Computed values

Calculations on K2Ce2NpS6 (C2/m) with r2SCAN+rVV10 yield an absolute local spin moment on Ce including SOC of 0.93 μ_B, an absolute local spin moment on Np including SOC of 2.85 μ_B and a total spin moment (SOC included) of 4.85 μB per formula unit.